Simulation summary

A vacancy on the S sublattice in Sr₂SnS₄ (Ama2) (Wyckoff position 4b at (0.25, 0.07, 0.81)) was studied in r2SCAN+rVV10 with HSE06 band edges (remark: further charges may be stable), where its ZPL of the conduction-band-to-defect transition (initial charge state +2) equals 2.23 eV, its d_FC (electron capture, initial charge state +2) equals 1.05 eV, its mean energy of the phonons coupled to electron capture by a center of charge +2 equals 19 meV, its classical nonradiative multiphonon (NMP) barrier for electron capture in charge state +2 equals 0.33 eV, its PL band maximum ħω_max for radiative capture of a CBM electron in charge state +2 equals 1.18 eV and its emission bandwidth at 300 K for electron capture by a center of charge +2 equals 0.56 eV.
A vanadium-on-Cu substitution in Cu₂SiSeS₂ (Imm2) was studied in r2SCAN with HSE06 band edges (remark: further charges may be stable), where its ZPL of the conduction-band-to-defect transition (initial charge state +2) equals 1.11 eV, its d_FC (electron capture, initial charge state +2) equals 0.17 eV, its mean energy of the phonons coupled to electron capture by a center of charge +2 equals 36 meV, its lower bound on the electron–phonon coupling strength (Huang–Rhys S) for electron capture at defect charge +2 equals 4.7, its classical nonradiative multiphonon (NMP) barrier for electron capture in charge state +2 equals 1.28 eV and its PL band maximum ħω_max for radiative capture of a CBM electron in charge state +2 equals 0.94 eV.
Within r2SCAN+rVV10 with HSE06 band edges, a Cr-on-Mg substitution in MgInAlTe₄ (I4̄) is found to have a ZPL for capture of a valence-band hole (initial charge state -1) of 1.42 eV, a reorganisation energy λ for hole capture by a centre of charge -1 of 0.15 eV, an avg. phonon energy (h⁺ capture at q = -1) of 20 meV, a lower limit on the Huang–Rhys factor for hole capture by a center of charge -1 of 7.4, a classical barrier for nonradiative hole capture in charge state -1 of 2.75 eV and a photoluminescence peak energy for radiative recombination of a valence-band hole with the defect in charge state -1 of 1.27 eV.
A Ni-on-Bi substitution in rhombohedral BiI₃ (R3̄) was studied in r2SCAN+rVV10 with HSE06 band edges, where its ZPL of the conduction-band-to-defect transition (initial charge state 0) equals 2.43 eV, its d_FC (electron capture, initial charge state 0) equals 0.53 eV, its mean energy of the phonons coupled to electron capture by a center of charge 0 equals 14 meV, its lower bound on the electron–phonon coupling strength (Huang–Rhys S) for electron capture at defect charge 0 equals 38.3, its classical nonradiative multiphonon (NMP) barrier for electron capture in charge state 0 equals 1.72 eV and its PL band maximum ħω_max for radiative capture of a CBM electron in charge state 0 equals 1.90 eV.